Relaxed structures from a DFT study of Al(N(CH3)2)Cp adsorbed on Al/Ru-terminated RuAl(110)

They can include metastable forms and reference structures, such as a clean host or a free molecule. Learned potentials proposed many of the starting structures, and made any amorphous part.

A slab (Al33C7H11NRu32), relaxed in rev-vdW-DF2 with the first 32 atoms held:
84
Lattice="10.3674 0 0 -3.4558 9.7744 0 0 0 25" pbc="T T F"
Ru 0.864 1.222 6
Al 3.456 1.222 6
Ru 6.048 1.222 6
Al 8.639 1.222 6
Al 0 3.665 6
Ru 2.592 3.665 6
Al 5.184 3.665 6
Ru 7.776 3.665 6
Ru -0.864 6.109 6
Al 1.728 6.109 6
Ru 4.32 6.109 6
Al 6.912 6.109 6
Al -1.728 8.553 6
Ru 0.864 8.553 6
Al 3.456 8.553 6
Ru 6.048 8.553 6
Al 0 0 8.116
Ru 2.592 0 8.116
Al 5.184 0 8.116
Ru 7.776 0 8.116
Ru -0.864 2.444 8.116
Al 1.728 2.444 8.116
Ru 4.32 2.444 8.116
Al 6.912 2.444 8.116
Al -1.728 4.887 8.116
Ru 0.864 4.887 8.116
Al 3.456 4.887 8.116
Ru 6.048 4.887 8.116
Ru -2.592 7.331 8.116
Al 0 7.331 8.116
Ru 2.592 7.331 8.116
Al 5.184 7.331 8.116
Ru 0.864 1.229 10.211
Ru 6.05 1.23 10.209
Al 8.636 1.193 10.216
Ru 7.784 3.648 10.224
Al 0 3.673 10.186
Ru 2.587 3.675 10.2
Al 5.191 3.671 10.176
Ru -0.869 6.11 10.221
Al 1.74 6.129 10.222
Ru 4.318 6.103 10.216
Al 6.911 6.088 10.209
Ru 6.058 8.536 10.205
Al -1.717 8.568 10.225
Ru 0.856 8.556 10.203
Al 3.444 1.219 10.279
Al 3.466 8.546 10.289
Al 1.751 9.752 12.208
Al 10.338 0.003 12.296
Ru -0.846 2.473 12.267
Al 1.77 2.466 12.29
Ru 6.013 4.819 12.299
Ru 0.826 4.885 12.281
Al 5.191 7.297 12.286
Ru 7.777 7.314 12.284
Al 0.024 7.359 12.339
Al 6.924 2.38 12.4
Ru 4.362 2.522 12.361
Al 3.404 4.913 12.351
Al 8.601 4.885 12.357
Ru 2.587 7.348 12.483
Ru -0.938 9.76 12.473
Ru 4.345 9.773 12.455
Al 4.089 1.019 14.295
C 3.576 7.659 14.487
C 4.44 8.866 14.487
C 7.053 0.247 14.595
C 2.212 8.079 14.602
N 2.404 0.269 14.763
H 1.464 2.183 14.886
H 3.941 6.711 14.89
H 5.455 8.821 14.887
C 2.178 9.577 14.934
H 7.43 1.173 15.034
H 0.354 0.804 15.079
H 1.486 7.417 15.075
H -0.386 8.063 15.155
C 1.374 1.17 15.306
H -2.138 8.3 15.309
C -1.152 8.768 15.491
H 2.074 9.646 16.043
H 1.476 1.245 16.406
H -1.041 8.928 16.582

A slab (Al33C7H11NRu32), relaxed in rev-vdW-DF2 with the first 32 atoms held:
84
Lattice="10.3674 0 0 -3.4558 9.7744 0 0 0 25" pbc="T T F"
Ru 0.864 1.222 6
Al 3.456 1.222 6
Ru 6.048 1.222 6
Al 8.639 1.222 6
Al 0 3.665 6
Ru 2.592 3.665 6
Al 5.184 3.665 6
Ru 7.776 3.665 6
Ru -0.864 6.109 6
Al 1.728 6.109 6
Ru 4.32 6.109 6
Al 6.912 6.109 6
Al -1.728 8.553 6
Ru 0.864 8.553 6
Al 3.456 8.553 6
Ru 6.048 8.553 6
Al 0 0 8.116
Ru 2.592 0 8.116
Al 5.184 0 8.116
Ru 7.776 0 8.116
Ru -0.864 2.444 8.116
Al 1.728 2.444 8.116
Ru 4.32 2.444 8.116
Al 6.912 2.444 8.116
Al -1.728 4.887 8.116
Ru 0.864 4.887 8.116
Al 3.456 4.887 8.116
Ru 6.048 4.887 8.116
Ru -2.592 7.331 8.116
Al 0 7.331 8.116
Ru 2.592 7.331 8.116
Al 5.184 7.331 8.116
Ru 0.866 1.22 10.208
Al 3.452 1.215 10.189
Ru 6.047 1.232 10.222
Al -0.009 3.644 10.223
Ru 2.582 3.678 10.206
Al 5.177 3.675 10.234
Ru 7.773 3.663 10.23
Ru -0.858 6.099 10.219
Al 1.72 6.111 10.192
Ru 4.302 6.121 10.206
Al 6.919 6.12 10.164
Al -1.723 8.543 10.215
Ru 0.871 8.546 10.22
Ru 6.044 8.55 10.213
Al 3.471 8.575 10.22
Al 8.646 1.215 10.291
Ru 2.633 0.008 12.294
Al 1.7 2.449 12.331
Ru 4.264 2.408 12.302
Al 6.923 2.44 12.311
Ru 0.89 4.906 12.287
Al 3.487 4.886 12.318
Ru 6.073 4.978 12.312
Ru 2.559 7.316 12.278
Ru 7.747 7.251 12.294
Al 5.139 7.364 12.349
Al -3.413 9.73 12.293
Al 5.232 0.004 12.357
Al -1.697 4.824 12.376
Al -0.037 7.329 12.363
Ru 7.793 0.005 12.463
Ru -0.846 2.415 12.456
Al 5.536 3.522 14.258
C 8.591 0.353 14.516
C 7.226 0.784 14.541
C 9.459 1.555 14.513
C 8.625 2.719 14.534
C 7.184 2.291 14.772
H 0.093 1.526 14.947
H 6.442 0.164 14.98
H 8.969 3.655 14.977
H 5.477 9.187 14.951
H 3.506 5.398 15.162
N 4.374 3.537 15.66
H 2.336 4.161 15.7
H 6.966 2.462 15.852
C 3.362 4.555 15.857
H 4.962 1.651 16.421
H 3.215 1.97 16.501
C 4.215 2.438 16.596
H 3.407 4.962 16.887
H 4.316 2.784 17.644

A slab (Al33C7H11NRu32), relaxed in rev-vdW-DF2 with the first 32 atoms held:
84
Lattice="10.3674 0 0 -3.4558 9.7744 0 0 0 25" pbc="T T F"
Ru 0.864 1.222 6
Al 3.456 1.222 6
Ru 6.048 1.222 6
Al 8.639 1.222 6
Al 0 3.665 6
Ru 2.592 3.665 6
Al 5.184 3.665 6
Ru 7.776 3.665 6
Ru -0.864 6.109 6
Al 1.728 6.109 6
Ru 4.32 6.109 6
Al 6.912 6.109 6
Al -1.728 8.553 6
Ru 0.864 8.553 6
Al 3.456 8.553 6
Ru 6.048 8.553 6
Al 0 0 8.116
Ru 2.592 0 8.116
Al 5.184 0 8.116
Ru 7.776 0 8.116
Ru -0.864 2.444 8.116
Al 1.728 2.444 8.116
Ru 4.32 2.444 8.116
Al 6.912 2.444 8.116
Al -1.728 4.887 8.116
Ru 0.864 4.887 8.116
Al 3.456 4.887 8.116
Ru 6.048 4.887 8.116
Ru -2.592 7.331 8.116
Al 0 7.331 8.116
Ru 2.592 7.331 8.116
Al 5.184 7.331 8.116
Ru 0.865 1.224 10.228
Ru 6.036 1.208 10.205
Al 8.652 1.235 10.228
Al -0.004 3.65 10.23
Ru 2.6 3.659 10.234
Ru 7.773 3.685 10.197
Ru -0.849 6.114 10.191
Al 1.738 6.105 10.218
Ru 4.336 6.096 10.226
Al 6.912 6.13 10.21
Al -1.744 8.539 10.156
Ru 0.859 8.546 10.203
Al 3.454 8.537 10.206
Ru 6.036 8.567 10.204
Al 3.467 1.243 10.26
Al 5.179 3.666 10.272
Al 6.957 2.402 12.179
Al 1.748 2.446 12.327
Al -1.74 4.927 12.262
Ru 0.848 4.886 12.303
Al 3.433 4.889 12.331
Al 0.037 7.302 12.35
Ru 2.61 7.335 12.304
Al 5.224 7.325 12.328
Ru -2.549 7.396 12.268
Ru -0.917 9.701 12.287
Ru 4.317 9.721 12.289
Al 1.694 9.757 12.289
Al 10.331 0.028 12.357
Ru 9.49 2.45 12.386
Ru 6.056 4.916 12.422
Ru 4.42 2.474 12.594
C 7.878 2.962 14.229
C 7.354 4.361 14.247
Al 3.243 1.074 14.258
C 6.786 2.103 14.517
H 8.939 2.682 14.457
C 5.926 4.277 14.483
C 5.539 2.856 14.614
H 6.89 1.029 14.707
H 7.961 5.157 14.693
H 5.375 5.048 15.026
H 4.835 2.598 15.415
N 3.102 0.912 16.044
H 1.088 1.54 16.059
H 5.047 0.129 16.308
C 1.846 1.121 16.741
C 4.127 0.321 16.883
H 1.44 0.176 17.154
H 0.344 9.126 17.311
H 1.966 1.829 17.585
H 4.392 0.983 17.732

A slab (Al33C7H11NRu32), relaxed in rev-vdW-DF2 with the first 32 atoms held:
84
Lattice="10.3674 0 0 -3.4558 9.7744 0 0 0 25" pbc="T T F"
Ru 0.864 1.222 6
Al 3.456 1.222 6
Ru 6.048 1.222 6
Al 8.639 1.222 6
Al 0 3.665 6
Ru 2.592 3.665 6
Al 5.184 3.665 6
Ru 7.776 3.665 6
Ru -0.864 6.109 6
Al 1.728 6.109 6
Ru 4.32 6.109 6
Al 6.912 6.109 6
Al -1.728 8.553 6
Ru 0.864 8.553 6
Al 3.456 8.553 6
Ru 6.048 8.553 6
Al 0 0 8.116
Ru 2.592 0 8.116
Al 5.184 0 8.116
Ru 7.776 0 8.116
Ru -0.864 2.444 8.116
Al 1.728 2.444 8.116
Ru 4.32 2.444 8.116
Al 6.912 2.444 8.116
Al -1.728 4.887 8.116
Ru 0.864 4.887 8.116
Al 3.456 4.887 8.116
Ru 6.048 4.887 8.116
Ru -2.592 7.331 8.116
Al 0 7.331 8.116
Ru 2.592 7.331 8.116
Al 5.184 7.331 8.116
Ru 0.865 1.223 10.228
Ru 6.036 1.208 10.205
Al 8.652 1.235 10.228
Al -0.004 3.65 10.23
Ru 2.6 3.658 10.234
Ru 7.773 3.685 10.197
Ru -0.849 6.114 10.191
Al 1.738 6.105 10.218
Ru 4.336 6.096 10.226
Al 6.912 6.13 10.21
Al -1.744 8.539 10.156
Ru 0.859 8.546 10.203
Al 3.454 8.537 10.205
Ru 6.036 8.567 10.204
Al 3.467 1.243 10.26
Al 5.179 3.666 10.272
Al 6.957 2.402 12.179
Al 1.748 2.446 12.327
Al -1.741 4.927 12.262
Ru 0.848 4.886 12.303
Al 3.432 4.889 12.331
Al 0.036 7.302 12.35
Ru 2.609 7.335 12.304
Al 5.224 7.325 12.328
Ru -2.549 7.396 12.268
Ru -0.917 9.701 12.287
Ru 4.317 9.721 12.289
Al 1.694 9.757 12.289
Al 10.332 0.028 12.357
Ru 9.49 2.45 12.386
Ru 6.056 4.916 12.422
Ru 4.42 2.474 12.594
C 7.876 2.961 14.231
C 7.352 4.36 14.248
Al 3.244 1.075 14.258
C 6.784 2.102 14.518
H 8.937 2.682 14.457
C 5.923 4.276 14.483
C 5.536 2.854 14.614
H 6.888 1.027 14.706
H 7.958 5.156 14.694
H 5.372 5.046 15.026
H 4.834 2.598 15.417
N 3.086 0.912 16.043
H 1.054 1.48 16.019
H 5.047 0.185 16.346
C 1.811 1.083 16.715
C 4.11 0.349 16.902
H 1.425 0.125 17.119
H 0.346 9.144 17.321
H 1.893 1.792 17.562
H 4.338 1.016 17.757
